Computed values

Q: What does r²SCAN molecular dynamics give for one impact of a neutral 50 eV Ar atom on α-quartz SiO2(0001) with 9.7 geminal silanols per nm², after adding 5.6 HF per nm² (incident along the normal, aimed at a point 0.1 Å from the highest Si atom, on a line that passes 0.63 Å from O 3.1 Å above the top and 0.63 Å from H 2.6 Å above the top, slab at 0 K) (remark: not checked against measurements; one trajectory, not a mean)?
A: The exit angle of the H2O (loose before the impact) ejected from the front (from the normal) is 49 degrees, the exit angle of the O2H4 (stretched, or already in pieces) (from the loose H3O and H2O) ejected from the front (from the normal) is 21 degrees, the angle of reflection θ_r of Ar relative to the normal is 26 degrees and the Ar scattering angle on reflection (0 = undeflected) is 154 degrees.